Calculations on the (100) surface of ScPd₇Ga₂ (I4/mmm) (4.0 Å film) with HISS (remark: doubtful) yield a near-Fermi-level density of states (DOS, window half-width ≈ 0.2 eV) of 0.376 states/eV per atom. Calculations on the (101̄1) surface of NbCu₂ (P6/mmm) (10.5 Å film) with N12 yield a near-Fermi-level density of states (DOS, window half-width ≈ 0.2 eV) of 0.477 states/eV per atom. With WC, we obtain for Mg5NiZn4 (P4/mmm) a near-Fermi-level density of states (DOS, window half-width ≈ 0.2 eV) of 0.334 states/eV per atom. Calculations on the (100) surface of YbRu2Si2 (I4/mmm) (4.1 Å film) with GGA-PBEsol (remark: doubtful) yield a near-Fermi-level density of states (DOS, window half-width ≈ 0.2 eV) of 1.328 states/eV per atom. Calculations on the (100) surface of CoAu₂Zn₅ (I4/mmm) (3.9 Å film) with r²SCAN+rVV10 yield a near-Fermi-level density of states (DOS, window half-width ≈ 0.2 eV) of 0.378 states/eV per atom. Calculations on a slab cut parallel to the (001) plane of Ge₃Te₄ (about 12 Å thick, with Se for the outermost Te) with DFT-LDA (remark: doubtful) yield a near-Fermi-level density of states (DOS, window half-width ≈ 0.2 eV) of 0.454 states/eV per atom. With HISS, we obtain for a (100) film of ZrS (about 9 Å thick, with O for the outermost S) a near-Fermi-level density of states (DOS, window half-width ≈ 0.2 eV) of 0.420 states/eV per atom. With PBEsol+U, we obtain for a slab cut parallel to the (010) plane of Zr₂O (about 8 Å thick) a near-Fermi-level density of states (DOS, window half-width ≈ 0.2 eV) of 1.210 states/eV per atom. With HSE06 hybrid DFT, we obtain for the (100) surface of PtGaSi (P4/nmm) (10.3 Å film) (remark: doubtful) a near-Fermi-level density of states (DOS, window half-width ≈ 0.2 eV) of 0.338 states/eV per atom. Calculations on the (001) surface of Mg4YPt2 (P42/mnm) (11.1 Å film) with vdW-DF (remark: doubtful) yield a near-Fermi-level density of states (DOS, window half-width ≈ 0.2 eV) of 0.508 states/eV per atom. Calculations on the (001) surface of Hf₄AuS₈ (F4̄3m) (15.6 Å film) with GGA-PBEsol yield a near-Fermi-level density of states (DOS, window half-width ≈ 0.2 eV) of 0.297 states/eV per atom. With BEEF-vdW, we obtain for the (100) surface of TaNb₂As (I4̄) (10.3 Å film) a near-Fermi-level density of states (DOS, window half-width ≈ 0.2 eV) of 0.811 states/eV per atom. With HISS, we obtain for the (001) surface of Sc₃Ag₂Ga₄ (C2/m) (21.8 Å film) a near-Fermi-level density of states (DOS, window half-width ≈ 0.2 eV) of 0.337 states/eV per atom. With HSE06 hybrid DFT, we obtain for the (100) surface of Fe₄Pt₄Ni (I4/mmm) (16.1 Å film) a near-Fermi-level density of states (DOS, window half-width ≈ 0.2 eV) of 0.345 states/eV per atom, a DOS spin polarization near EF of -26.74 % and a maximum local spin moment of 3.457 μ_B. With HSE06 hybrid DFT, we obtain for a (001) film of Cu2Al (about 11 Å thick) a near-Fermi-level density of states (DOS, window half-width ≈ 0.2 eV) of 0.214 states/eV per atom. Calculations on the (112̄0) surface of Ru₂CoNi (R3̄m) (3.9 Å film) with HSE06 hybrid DFT yield a near-Fermi-level density of states (DOS, window half-width ≈ 0.2 eV) of 0.337 states/eV per atom, a DOS spin polarization near EF of 12.65 % and a maximum local spin moment of 2.314 μ_B. Calculations on the (101̄0) surface of LaScCu₄ (P6/mmm) (14.6 Å film) with rev-vdW-DF2 yield a near-Fermi-level density of states (DOS, window half-width ≈ 0.2 eV) of 0.683 states/eV per atom. Calculations on MgLaZn₂In (I4̄m2) with r2SCAN meta-GGA yield a near-Fermi-level density of states (DOS, window half-width ≈ 0.2 eV) of 0.512 states/eV per atom. With r²SCAN+SOC, we obtain for the (100) surface of V₄Ru₄Ir₅ (I4/m) (9.7 Å film) a near-Fermi-level density of states (DOS, window half-width ≈ 0.2 eV) of 0.939 states/eV per atom. Calculations on MnGeSe₄ (P2/m) with OFR2 yield a near-Fermi-level density of states (DOS, window half-width ≈ 0.2 eV) of 0.284 states/eV per atom, a DOS spin polarization near EF of 6.49 % and a maximum local spin moment of 2.953 μ_B. With TM, we obtain for DyH₂ (Fm3̄m) a near-Fermi-level density of states (DOS, window half-width ≈ 0.2 eV) of 2.741 states/eV per atom, an average vF of 0.691 10⁵ m/s, a DOS spin polarization near EF of -91.59 % and a maximum local spin moment of 4.531 μ_B. Calculations on MgTaRh₂ (P4/mmm) with HSEsol+SOC yield a near-Fermi-level density of states (DOS, window half-width ≈ 0.2 eV) of 0.495 states/eV per atom and an average vF of 4.738 10⁵ m/s. With GGA-PBEsol, we obtain for the (001) surface of TiPtAu (P4/nmm) (8.5 Å film) a near-Fermi-level density of states (DOS, window half-width ≈ 0.2 eV) of 0.939 states/eV per atom. With optB86b-vdW, we obtain for Nb₂Ru₃Al (P4/mmm) a near-Fermi-level density of states (DOS, window half-width ≈ 0.2 eV) of 0.884 states/eV per atom.